Calculated properties

When a carbon substitutional on aluminum in sapphire (alumina) (charge state +1, off-center C, free-carrier scattering neglected, defect concentration 1×10²⁰ cm⁻³, directionally averaged) is calculated with r2SCAN + T-matrix and Boltzmann transport (remark: this method missed its lab check on dopants that give free carriers), the LTC at 300 K with the defect modelled solely by its mass difference ΔM is 38.6 W/(m·K).
We ran rev-vdW-DF2 on SiBrCl(ads) → SiBr(ads) + Cl(ads) on HfSi(210) (Si termination, b < c < a setting) (remark: this method missed its lab check) and found that its reaction barrier measured from the adsorbed reactant is 0.11 eV.
We ran PBEsol on Ni2VAl in Fm-3m (r2SCAN lattice parameters and atomic positions) (remark: the lattice has imaginary phonons at 295 K in one or more functionals) and found that its areal ballistic conductance for transport normal to the (001) plane is 0.700 ×10¹⁵ S/m², its areal ballistic conductance for transport normal to the (110) plane is 0.729 ×10¹⁵ S/m² and its areal ballistic conductance for transport normal to the (111) plane is 0.750 ×10¹⁵ S/m².
We ran rev-vdW-DF2 on epitaxial Fe strained to the in-plane lattice of Pd(100) (remark: the same calculation in r2SCAN+rVV10 missed its lab check on wetting) and found that its formation energy per atom of monolayer 1 relative to the unstrained bulk metal (negative = wetting) is 0.34 eV, its ΔEf (ML 2) per atom vs. unstrained bulk metal is 0.06 eV, its ΔEf (ML 3) per atom vs. unstrained bulk metal is -0.01 eV, its difference in surface energy between the 1 ML-covered and clean substrate, film atoms referenced to the bulk metal is 0.71 J/m^2, its adsorption energy per atom of the first monolayer, free-atom reference (positive = exothermic) is 4.69 eV and its subsurface burial energy of the first monolayer, per atom (negative if burial is favored) is -0.79 eV.
We ran LC-ωPBE-D3(BJ)/SMD//B3LYP-D4 on the aqueous cleavage of the Si-O bond of Si(OH)-O at a corner of the prism Si6O9, on the edge between its two triangles, whose other corners bear H (a cluster model of SiO2) by water (helped by H3PO4) (1 M etchant, 3 more waters treated explicitly, associative channel) (remark: this method missed its lab check) and found that its free energy of the pre-reaction complex with respect to the isolated reactants at 25 °C is 16.3 kJ/mol, its first transition-state free energy referenced to the reactants at infinite separation (silicon–oxygen bond formation, 25 °C) is 61.6 kJ/mol, its relative Gibbs energy of intermediate 1 (adduct, 25 °C, separated reactants = 0) is 44.5 kJ/mol, its ΔG(TS2, 2 H transfers) vs. separated reactants at 25 °C is 64.3 kJ/mol, its Gibbs free energy of the second intermediate (adduct) relative to the separated reactants at 25 °C is 65.4 kJ/mol and its Gibbs energy ΔG at 25 °C of the third TS referenced to the separated reactants (Si–O bond rupture accompanied by 3 hydrogen transfers) is 97.2 kJ/mol.
When the reaction Si-H + HF → Si-F + H2 of one molecule with one Si-H bond in hydrogenated amorphous silicon carbonitride (a-SiCN:H, 39 at.% H, Si36N22C28H54 cell) (at one 1.47 Å bond picked as typical, with the attacked Si bonded to 1 H and 3 N, and the leaving H to 1 Si, before the molecule comes) is calculated with r2SCAN+rVV10 (remark: the glass is a bond-switching model), the net Bader charge of the silicon atom under attack is 2.98 e and the q_Bader(leaving H) is -0.66 e.
When polar orthorhombic (Pca21) ZrO2 with Gd on 6.25% of the cation sites and compensating vacancies on 1.56% of the O sites ((111) film at -1% biaxial strain, one quasi-random Zr30Gd2O63 cell, uniform polarization reversal with oxygen crossing the cation planes, through Pbcm) is calculated with r2SCAN (remark: the same calculation in r2SCAN+rVV10 missed its lab check; real films switch at far lower fields), the theoretical intrinsic coercivity from the steepest slope of the polarization-reversal path, forward is 16.0 MV/cm and the backward intrinsic coercive field (maximum-slope estimate from the switching path) is 14.2 MV/cm.
When As on O's site in wurtzite BeO in P63mc (with the pure elements as reservoirs) is calculated with HSE06 (remark: an unsure finite-size correction; not checked against measurements), the defect formation energy at the valence band maximum (q = +5) is -0.62 eV.
We ran r2SCAN on Y-doped wurtzite AlN with Y on 33.3% of cation sites (film orientation (0001), -1% biaxial strain, single quasi-random Al32Y16N48 supercell, mono-domain) (remark: the same calculation in r2SCAN+rVV10 missed its lab check) and found that its piezoelectric modulus d33,f of a laterally clamped film along the surface normal is 7.69 pm/V.
We ran ωB97M-V//ωB97X-D3(BJ) on gaseous TeO2Cl (name: chlorodioxotellurium) and found that its O 2p contribution to the orbital occupied by the extra electron at the optimized anion geometry is 69 %, its Te 5s contribution to the orbital occupied by the extra electron at the optimized anion geometry is 9 %, its Te 5p contribution to the orbital occupied by the extra electron at the optimized anion geometry is 9 %, its Cl 3p contribution to the orbital occupied by the extra electron at the optimized anion geometry is 8 %, its share of the attached electron's orbital in the relaxed anion not accounted for by the isolated atoms' occupied shells is 5 % and its rms radius of the anion orbital holding the extra electron after geometry relaxation is 1.9 Å.
We ran r2SCAN+rVV10 on the reaction Hf-O + H2O → Hf-OH + H-O of one molecule with one Hf-O bond in HfO2 in the amorphous state (at one 2.21 Å bond picked as typical, with the attacked Hf bonded to 6 O, and the leaving O to 4 Hf at angles of 92°, 97° and 121° to the bond, in the product) (remark: a learned potential made the glass; other bonds change too) and found that its net Bader charge of the hafnium atom under attack is 2.60 e, its q_Bader(leaving O) is -1.35 e, its Bader charge on the O atom of the molecule is -1.33 e and its Bader charge of the transferred hydrogen is 0.61 e.
We ran r2SCAN ΔSCF on a Zn atom (with a share of the trapped electrons; neighbours O at 1.86, 1.87 and 1.95 Å; nearest metal Zn at 3.09 Å; 2.55 Å from the defect) at an O vacancy (charge 0; the missing O was bonded to 1 In and 3 Zn; nearest metals In at 1.3 Å, Zn at 1.7 Å, Zn at 2.4 Å, Zn at 2.6 Å and Zn at 3.5 Å) in amorphous In-Zn oxide (In:Zn = 1:2) (remark: not checked against measurements; a learned potential made the glass) and found that its Zn 2p core-level shift (CLS) from the mean Zn binding energy in the pristine film is 0.23 eV.
We ran ωB97M-V/C-PCM//B3LYP-D4 on the reaction of the OH⁻ anion with VO(OH)2–OVO(OH)2 (model compound for V2O5) that cleaves the V–O linkage in water (hydrolysis in 1 M etchant with 3 extra explicit solvent waters) (remark: this method missed its lab check; includes the metal's uptake of water; the metal may hold too few waters; forms with a further bridge, which can be much lower, were left out) and found that its free energy of the pre-reaction complex with respect to the isolated reactants at 25 °C is -67.9 kJ/mol, its free energy barrier to V–O bond breaking measured from the isolated reactants at 25 °C is -32.3 kJ/mol and its free energy of the product complex with respect to the isolated reactants at 25 °C is -33.1 kJ/mol.
When an O atom (bonded to 1 In, 1 Ga and 1 Zn at 1.82 to 2.05 Å) (the lower in coupling of 2 such) in reduced-density amorphous InGaZnO4 (ρ = 5.24 g cm⁻³) (melt-quench model no. 5, without defects) is calculated with LAK on r2SCAN geometries (remark: such values missed their lab check; a learned potential made the glass; the sign means little, as η is near 1), the C_Q(¹⁷O) is -3.91 MHz.
When the reaction O-H* + TiF4 → O-TiF3* + HF (first ligand exchange) on low-cristobalite SiO2(101) carrying 4.9 single (Q³) SiOH groups per 100 Å² (1.63 nm² supercell) is calculated with HSE06-D3(BJ)//r2SCAN+rVV10 with a ωB97M-V cluster correction (remark: r2SCAN+rVV10 missed its lab check on barriers), the ΔE‡ relative to the adsorbed reactants is 0.90 eV, the ETS relative to the separated reactants is -0.20 eV, the activation barrier for the reverse reaction, starting from the adsorbed products is 0.63 eV and the overall kinetic barrier (largest E_later − E_earlier over all pairs of states, counting desorption) is 0.93 eV.
When the gas-phase EI fragmentation pathway W(C2H4)(CO)5 + e⁻ → [W(C2H4)(CO)4]⁺ + CO + 2e⁻ is calculated with ωB97M-V//ωB97X-D3(BJ) (remark: not checked against measurements; far from the other functionals), the thermodynamic threshold energy at 0 K is 9.07 eV.